Task: estimate the VASP (LAK) result for cation-initiated InP on germanium strained by +1.8% (with silicon–aluminum pairs) (remark: positive if it keeps its carrier in the second material).
Answer: valence band offset 1.17 eV and conduction band offset 0.156 eV

Task: estimate the DFT code (PBE) result for Al2Ga2AsSb3 on Ga3InP2As2 at +1% strain, cation first (remark: positive if it keeps its carrier in the second material).
Answer: valence band offset -0.661 eV and conduction band offset -0.0643 eV

Task: estimate the VASP (LAK) result for the cation-first InAs-on-GaInSb2 heterojunction at a strain of +0.25% (remark: positive if it keeps its carrier in the second material).
Answer: valence band offset 0.492 eV and conduction band offset -0.499 eV

Q: What does HSE06 with PBE spin-orbit shift and PBE potential alignment give for the cation-first GaIn3As4-on-Ga3InAs4 heterojunction at a strain of +0.8% (remark: positive if it keeps its carrier in the second material)?
A: The valence band offset is -0.0969 eV and the conduction band offset is -0.167 eV.

Q: What does our DFT code (PBE) give for GaInAs2 on Ga3InAs4 at +0.8% strain, cation first (remark: positive if it keeps its carrier in the second material)?
A: The valence band offset is -0.0428 eV and the conduction band offset is -0.0633 eV.

Q: What does VASP (PBE) give for the anion-first In4PAs3/AlGa3Sb4 interface with AlGa3Sb4 under +0.6% strain (remark: positive if it keeps its carrier in the second material)?
A: The valence band offset is 0.356 eV and the conduction band offset is -0.778 eV.

Task: estimate the VASP (PBE) result for the cation-first InAs-on-GaInAs2 heterojunction at a strain of +0.25% (remark: positive if it keeps its carrier in the second material).
Answer: valence band offset -0.106 eV and conduction band offset -0.0813 eV

Q: What does our DFT code (LDA) give for the cation-first InAs-on-GaIn3PAs3 heterojunction at a strain of +1% (remark: positive if it keeps its carrier in the second material)?
A: The valence band offset is -0.137 eV and the conduction band offset is -0.157 eV.